{"formula": "SrGeRuO5", "sg": "C2/c", "xc": "r²SCAN and HSE06", "ion-clamped dielectric constant": 5.52, "ionic contribution to the dielectric constant": 9.04, "n": 2.35, "optical birefringence": 0.858, "below-bandgap Fresnel reflectance": 0.162, "clamped-ion polarisability [Å³ per formula unit]": 14.7}
{"formula": "SrAl12O19", "sg": "P63mc, No. 186", "xc": "HSE06 hybrid DFT", "ion-clamped dielectric constant": 3.05, "n": 1.75, "optical birefringence": 0.006, "below-bandgap Fresnel reflectance": 0.074, "clamped-ion polarisability [Å³ per formula unit]": 28.6, "measured": "SrAl12O19 (P63/mmc): refractive index 1.702 (at 589 nm, middle principal value)"}
{"formula": "Li2PdP2O7", "sg": "Imma, No. 74", "xc": "HSE06 hybrid DFT", "ion-clamped dielectric constant": 2.71, "n": 1.65, "optical birefringence": 0.032, "below-bandgap Fresnel reflectance": 0.060, "clamped-ion polarisability [Å³ per formula unit]": 12.9}
{"formula": "BaCu2GeS4", "sg": "P3121, No. 152", "xc": "HSE06 hybrid DFT", "ion-clamped dielectric constant": 6.04, "n": 2.46, "optical birefringence": 0.006, "below-bandgap Fresnel reflectance": 0.178, "clamped-ion polarisability [Å³ per formula unit]": 25.9}
{"formula": "Ca6ON2F3", "sg": "C2/m", "xc": "HSE06 hybrid DFT", "ion-clamped dielectric constant": 4.49, "n": 2.12, "optical birefringence": 0.317, "below-bandgap Fresnel reflectance": 0.129, "clamped-ion polarisability [Å³ per formula unit]": 24.2}
{"formula": "RbGdO2", "sg": "R-3m, No. 166", "xc": "r²SCAN and HSE06", "ion-clamped dielectric constant": 3.41, "ionic contribution to the dielectric constant": 12.8, "n": 1.85, "optical birefringence": 0.112, "below-bandgap Fresnel reflectance": 0.088, "clamped-ion polarisability [Å³ per formula unit]": 7.53}
{"formula": "PdS2O7", "sg": "P21/c", "xc": "r²SCAN and HSE06", "ion-clamped dielectric constant": 2.91, "ionic contribution to the dielectric constant": 3.01, "n": 1.71, "optical birefringence": 0.018, "below-bandgap Fresnel reflectance": 0.068, "clamped-ion polarisability [Å³ per formula unit]": 12.3}
{"formula": "Ca3BiSb", "sg": "Pmmn", "xc": "HSE06 hybrid DFT", "ion-clamped dielectric constant": 9.38, "n": 3.06, "optical birefringence": 0.126, "below-bandgap Fresnel reflectance": 0.258, "clamped-ion polarisability [Å³ per formula unit]": 29.3}
{"formula": "NaZn(SO4)F", "sg": "C2/c, No. 15", "xc": "HSE06 hybrid DFT", "ion-clamped dielectric constant": 2.45, "n": 1.56, "optical birefringence": 0.031, "below-bandgap Fresnel reflectance": 0.048, "clamped-ion polarisability [Å³ per formula unit]": 7.18}
{"formula": "CsSeCN", "sg": "Pnma, No. 62", "xc": "r²SCAN and r²SCAN+rVV10", "ion-clamped dielectric constant": 2.95, "ionic contribution to the dielectric constant": 2.17, "n": 1.72, "optical birefringence": 0.165, "below-bandgap Fresnel reflectance": 0.070, "clamped-ion polarisability [Å³ per formula unit]": 10.2}
{"formula": "PbSe", "sg": "Cmcm, No. 63", "xc": "r²SCAN and r²SCAN+rVV10", "ion-clamped dielectric constant": 15.2, "n": 3.90, "optical birefringence": 0.912, "below-bandgap Fresnel reflectance": 0.350, "clamped-ion polarisability [Å³ per formula unit]": 11.2, "largest ω_LO among the polar modes [cm-1]": 171, "measured": "PbSe (Fm-3m): electronic permittivity 22.9 (low temperature), refractive index 4.6 (at 3000 nm); PbSe (phase not stated): zone-centre LO phonon 16.5 meV (4.2 K, tunnel diode conductance)"}
{"formula": "delafossite LaCuO2", "xc": "HSE06 hybrid DFT", "ion-clamped dielectric constant": 4.01, "n": 2.00, "optical birefringence": 0.129, "below-bandgap Fresnel reflectance": 0.111, "clamped-ion polarisability [Å³ per formula unit]": 8.65}
{"formula": "YMo2SbO9", "sg": "C2/c", "xc": "HSE06 hybrid DFT", "ion-clamped dielectric constant": 3.58, "n": 1.89, "optical birefringence": 0.056, "below-bandgap Fresnel reflectance": 0.095, "clamped-ion polarisability [Å³ per formula unit]": 22.4}
{"formula": "Sr3Y(BO3)3", "sg": "R-3, No. 148", "xc": "HSE06 hybrid DFT", "ion-clamped dielectric constant": 2.92, "n": 1.71, "optical birefringence": 0.028, "below-bandgap Fresnel reflectance": 0.069, "clamped-ion polarisability [Å³ per formula unit]": 19.3}
{"formula": "Ca5TeSe4", "sg": "I4/m, No. 87", "xc": "r²SCAN and r²SCAN+rVV10", "ion-clamped dielectric constant": 5.29, "ionic contribution to the dielectric constant": 6.01, "n": 2.30, "optical birefringence": 0.000, "below-bandgap Fresnel reflectance": 0.155, "clamped-ion polarisability [Å³ per formula unit]": 38.0}
{"formula": "Fe2(SeO4)3", "sg": "P21/c, No. 14", "xc": "r²SCAN+U and HSE06", "ion-clamped dielectric constant": 3.44, "ionic contribution to the dielectric constant": 6.85, "n": 1.85, "optical birefringence": 0.031, "below-bandgap Fresnel reflectance": 0.090, "clamped-ion polarisability [Å³ per formula unit]": 24.7}
{"formula": "Cu3B7O13Cl", "sg": "F-43c", "xc": "HSE06 hybrid DFT", "ion-clamped dielectric constant": 3.28, "n": 1.81, "optical birefringence": 0.000, "below-bandgap Fresnel reflectance": 0.083, "clamped-ion polarisability [Å³ per formula unit]": 21.9}
{"formula": "LaIrO3", "sg": "Pnma, No. 62", "xc": "HSE06 hybrid DFT", "ion-clamped dielectric constant": 6.29, "n": 2.51, "optical birefringence": 0.067, "below-bandgap Fresnel reflectance": 0.185, "clamped-ion polarisability [Å³ per formula unit]": 9.69}
{"formula": "Mn2VO9", "sg": "P21, No. 4", "xc": "HSE06 hybrid DFT", "ion-clamped dielectric constant": 4.61, "n": 2.15, "optical birefringence": 0.452, "below-bandgap Fresnel reflectance": 0.133, "clamped-ion polarisability [Å³ per formula unit]": 21.2}
{"formula": "ZnGeF4", "sg": "P-1, No. 2", "xc": "r²SCAN and r²SCAN+rVV10", "ion-clamped dielectric constant": 2.78, "ionic contribution to the dielectric constant": 8.37, "n": 1.67, "optical birefringence": 0.063, "below-bandgap Fresnel reflectance": 0.063, "clamped-ion polarisability [Å³ per formula unit]": 6.98}
{"formula": "TaNbO5", "sg": "Pnma", "xc": "r2SCAN meta-GGA", "remark": "has imaginary modes", "ion-clamped dielectric constant": 4.04, "n": 2.01, "optical birefringence": 0.035, "below-bandgap Fresnel reflectance": 0.112, "clamped-ion polarisability [Å³ per formula unit]": 15.0, "largest ω_LO among the polar modes [cm-1]": 1023}
{"formula": "Co(SO4)2", "sg": "C2/m, No. 12", "xc": "r²SCAN+U+rVV10 and HSE06", "ion-clamped dielectric constant": 4.01, "ionic contribution to the dielectric constant": 3.76, "n": 2.00, "optical birefringence": 0.933, "below-bandgap Fresnel reflectance": 0.112, "clamped-ion polarisability [Å³ per formula unit]": 16.0}
{"formula": "CoW(PO4)2", "sg": "P21/m, No. 11", "xc": "HSE06 hybrid DFT", "ion-clamped dielectric constant": 3.31, "n": 1.82, "optical birefringence": 0.074, "below-bandgap Fresnel reflectance": 0.085, "clamped-ion polarisability [Å³ per formula unit]": 14.8}
{"formula": "monoclinic PbSeO4", "xc": "r2SCAN meta-GGA", "ion-clamped dielectric constant": 3.81, "ionic contribution to the dielectric constant": 17.8, "n": 1.95, "optical birefringence": 0.065, "below-bandgap Fresnel reflectance": 0.104, "clamped-ion polarisability [Å³ per formula unit]": 10.5, "measured": "refractive index 1.98 (at 589 nm, greatest principal value)"}